Within r2SCAN, an O atom (bonded to 2 In and 1 Ga at 1.86 to 2.14 Å) (the 2nd highest in coupling of 3 such) in a-InGaZnO (In:Ga:Zn = 2:3:1) (pristine structure from quench run 3) (remark: such values missed their lab check; a learned potential made the glass) is found to have an electric quadrupole coupling constant C_Q of the O-17 nucleus of 4.38 MHz and a η_Q of 0.54.

Within HSE06 on r2SCAN geometries, an O atom (bonded to 3 In and 1 Zn at 2.11 to 2.25 Å) in a-InGaZnO (In:Ga:Zn = 3:2:1) (pristine structure from quench run 7) (remark: such values missed their lab check; a learned potential made the glass) is found to have an electric quadrupole coupling constant C_Q of the O-17 nucleus of 3.08 MHz.

An O atom (bonded to 3 In at 2.07 to 2.08 Å) in In-Zn-O in the amorphous phase (In:Zn at. ratio 5:1) (pristine structure from quench run 6) was studied in r2SCAN (remark: such values missed their lab check; a learned potential made the glass), where its electric quadrupole coupling constant C_Q of the O-17 nucleus equals 5.61 MHz and its η_Q equals 0.27.

Within r2SCAN, an O atom (bonded to 3 In and 1 Ga at 1.86 to 2.45 Å) in amorphous In-Ga oxide (In:Ga = 3:1) (defect-free, quenched sample 7) (remark: such values missed their lab check; a learned potential made the glass) is found to have an electric quadrupole coupling constant C_Q of the O-17 nucleus of 2.47 MHz and a η_Q of 0.84.

An O atom (bonded to 1 In and 2 Ga; 3.30 Å from the defect) at an O vacancy (charge 0; the missing O was bonded to 2 In and 1 Ga; nearest metals Ga at 1.6 Å, In at 1.7 Å, In at 2.7 Å, In at 2.9 Å and Ga at 3.4 Å) in In-Ga-O in the amorphous phase (In:Ga at. ratio 1:2) was studied in LAK on r2SCAN geometries (remark: such values missed their lab check; a learned potential made the glass), where its electric quadrupole coupling constant C_Q of the O-17 nucleus equals 5.74 MHz.

An O atom (of a hydroxyl; neighbours In at 2.03 Å (which has 4 O), In at 2.17 Å (6 O); H at 0.969 Å; 0.97 Å from the defect) at interstitial H (charge +1; as a hydroxyl; nearest metals In at 2.4 Å, In at 2.4 Å, In at 3.0 Å, Ga at 3.1 Å and Ga at 3.1 Å) in In-Ga-O in the amorphous phase (In:Ga at. ratio 2:1) was studied in r2SCAN (remark: such values missed their lab check; a learned potential made the glass), where its electric quadrupole coupling constant C_Q of the O-17 nucleus equals 7.89 MHz and its η_Q equals 0.61.

An O atom (bonded to 4 Zn at 1.94 to 1.99 Å) in amorphous In-Zn oxide (In:Zn = 1:2) (defect-free, quenched sample 5) was studied in HSE06 on r2SCAN geometries (remark: such values missed their lab check; a learned potential made the glass), where its electric quadrupole coupling constant C_Q of the O-17 nucleus equals 1.75 MHz.

An O atom (bonded to 2 In and 2 Zn at 1.97 to 2.41 Å) in In-Zn-O in the amorphous phase (In:Zn at. ratio 2:1) (pristine structure from quench run 5) was studied in HSE06 on r2SCAN geometries (remark: such values missed their lab check; a learned potential made the glass), where its electric quadrupole coupling constant C_Q of the O-17 nucleus equals -2.59 MHz.

Within HSE06 on r2SCAN geometries, an O atom (bonded to 1 Ga and 2 Zn at 1.84 to 1.99 Å) in amorphous Ga-Zn oxide (Ga:Zn = 1:1) (defect-free, quenched sample 5) (remark: such values missed their lab check; a learned potential made the glass) is found to have an electric quadrupole coupling constant C_Q of the O-17 nucleus of 4.64 MHz.

An O atom (bonded to 1 In and 2 Ga at 1.84 to 2.20 Å) in amorphous In-Ga oxide (In:Ga = 1:1) (defect-free, quenched sample 6) was studied in HSE06 on r2SCAN geometries (remark: such values missed their lab check; a learned potential made the glass), where its electric quadrupole coupling constant C_Q of the O-17 nucleus equals -6.19 MHz.

An O atom (bonded to 4 Zn; 2.93 Å from the defect) at an O vacancy (charge 0; the missing O was bonded to 4 Zn; nearest metals Zn at 1.6 Å, Zn at 1.7 Å, Zn at 1.8 Å, Zn at 2.5 Å and In at 3.0 Å) in amorphous In-Zn oxide (In:Zn = 1:5) was studied in HSE06 on r2SCAN geometries (remark: such values missed their lab check; a learned potential made the glass; it may ionize in a larger cell), where its electric quadrupole coupling constant C_Q of the O-17 nucleus equals 1.18 MHz.

Within HSE06 on r2SCAN geometries, an O atom (bonded to 2 Ga and 1 Zn; 3.92 Å from the defect) at an O vacancy holding one H (charge +1; as H on metal; the missing O was bonded to 1 Ga and 2 Zn; nearest metals Ga at 1.7 Å, Zn at 2.0 Å, Zn at 2.1 Å, Ga at 3.0 Å and Zn at 3.4 Å) in amorphous Ga-Zn oxide (Ga:Zn = 1:2) (remark: such values missed their lab check; a learned potential made the glass) is found to have an electric quadrupole coupling constant C_Q of the O-17 nucleus of 4.63 MHz.

An O atom (bonded to 2 Ga and 2 Zn; to 1 Ga and 2 Zn without the defect; 3.11 Å from the defect) at an O vacancy with one H 2.8 Å away (charge -1; as H on metal; the missing O was bonded to 1 Ga and 2 Zn; the metals nearest to the vacant site are Zn at 1.5 Å, Ga at 1.6 Å, Zn at 1.9 Å, Zn at 3.2 Å and Zn at 3.5 Å) in Ga-Zn-O in the amorphous phase (Ga:Zn at. ratio 1:5) was studied in LAK on r2SCAN geometries (remark: such values missed their lab check; a learned potential made the glass; metals trap two of the electrons, and in HSE06 such forms are almost never as stable as charge +1), where its electric quadrupole coupling constant C_Q of the O-17 nucleus equals 2.14 MHz.

Within HSE06 on r2SCAN geometries, an O atom (bonded to 3 In and 1 Zn at 2.08 to 2.19 Å) in a-InGaZnO (In:Ga:Zn = 1:2:1) (pristine structure from quench run 7) (remark: such values missed their lab check; a learned potential made the glass) is found to have an electric quadrupole coupling constant C_Q of the O-17 nucleus of 4.73 MHz.

Within HSE06 on r2SCAN geometries, an O atom (bonded to 3 Ga; 2.85 Å from the defect) at an O vacancy with one H 2.8 Å away (charge -1; as H on metal; the missing O was bonded to 3 Ga; the metals nearest to the vacant site are Ga at 1.5 Å, Ga at 1.7 Å, Ga at 2.2 Å, Ga at 3.2 Å and Ga at 3.3 Å) in In-Ga-O in the amorphous phase (In:Ga at. ratio 1:5) (remark: such values missed their lab check; a learned potential made the glass; metals trap two of the electrons, and in HSE06 such forms are almost never as stable as charge +1) is found to have an electric quadrupole coupling constant C_Q of the O-17 nucleus of 3.27 MHz.

Within LAK on r2SCAN geometries, an O atom (bonded to 2 Ga and 2 Zn; 3.72 Å from the defect) at interstitial H (charge +1; as a hydroxyl; nearest metals Ga at 2.4 Å, Ga at 2.4 Å, Ga at 2.4 Å, Ga at 2.5 Å and Ga at 2.9 Å) in Ga-Zn-O in the amorphous phase (Ga:Zn at. ratio 5:1) (remark: such values missed their lab check; a learned potential made the glass) is found to have an electric quadrupole coupling constant C_Q of the O-17 nucleus of -2.80 MHz.

An O atom (bonded to 3 In and 1 Zn at 2.00 to 2.64 Å) in In-Zn-O in the amorphous phase (In:Zn at. ratio 1:1) (pristine structure from quench run 6) was studied in HSE06 on r2SCAN geometries (remark: such values missed their lab check; a learned potential made the glass), where its electric quadrupole coupling constant C_Q of the O-17 nucleus equals 1.48 MHz.

An O atom (bonded to 1 Ga and 3 Zn at 1.90 to 2.11 Å) in a-InGaZnO (In:Ga:Zn = 2:1:3) (pristine structure from quench run 3) was studied in HSE06 on r2SCAN geometries (remark: such values missed their lab check; a learned potential made the glass), where its electric quadrupole coupling constant C_Q of the O-17 nucleus equals -1.72 MHz.

An O atom (bonded to 2 Ga and 2 Zn at 1.86 to 2.14 Å) in Ga-Zn-O in the amorphous phase (Ga:Zn at. ratio 2:1) (pristine structure from quench run 5) was studied in HSE06 on r2SCAN geometries (remark: such values missed their lab check; a learned potential made the glass), where its electric quadrupole coupling constant C_Q of the O-17 nucleus equals 1.90 MHz.

An O atom (bonded to 3 Ga; 3.48 Å from the defect) at interstitial H (charge +1; as a hydroxyl; nearest metals Ga at 2.5 Å, Ga at 2.5 Å, Ga at 2.8 Å, Ga at 2.9 Å and Ga at 3.2 Å) in a-Ga2O3 was studied in r2SCAN (remark: such values missed their lab check; a learned potential made the glass; includes a lasting rearrangement of the glass), where its electric quadrupole coupling constant C_Q of the O-17 nucleus equals 6.13 MHz and its η_Q equals 0.34.

An O atom (bonded to 3 In at 2.06 to 2.13 Å) in amorphous In-Ga-Zn oxide (In:Ga:Zn = 3:1:1) (defect-free, quenched sample 5) was studied in r2SCAN (remark: such values missed their lab check; a learned potential made the glass), where its electric quadrupole coupling constant C_Q of the O-17 nucleus equals 2.65 MHz and its η_Q equals 0.53.

An O atom (bonded to 1 In, 1 Ga and 1 Zn; 2.98 Å from the defect) at an O vacancy holding two H (charge +2; as one H on metal and a hydroxyl; the missing O was bonded to 3 In and 1 Zn; nearest metals Zn at 1.9 Å, In at 2.1 Å, In at 2.2 Å, Ga at 3.7 Å and In at 3.8 Å) in a-InGaZnO (In:Ga:Zn = 2:1:2) was studied in HSE06 on r2SCAN geometries (remark: such values missed their lab check; a learned potential made the glass), where its electric quadrupole coupling constant C_Q of the O-17 nucleus equals 4.60 MHz.

An O atom (bonded to 3 Ga at 1.84 to 1.89 Å) in a-InGaZnO (In:Ga:Zn = 1:4:1) (pristine structure from quench run 3) was studied in HSE06 on r2SCAN geometries (remark: such values missed their lab check; a learned potential made the glass), where its electric quadrupole coupling constant C_Q of the O-17 nucleus equals 6.02 MHz.

Within r2SCAN, an O atom (bonded to 1 Ga and 3 Zn; 3.70 Å from the defect) at interstitial H (charge +1; as a hydroxyl; nearest metals Zn at 2.4 Å, Zn at 2.4 Å, Zn at 2.5 Å, Ga at 2.6 Å and Zn at 2.6 Å) in a-InGaZnO (In:Ga:Zn = 1:3:6) (remark: such values missed their lab check; a learned potential made the glass) is found to have an electric quadrupole coupling constant C_Q of the O-17 nucleus of -4.32 MHz and a η_Q of 0.39.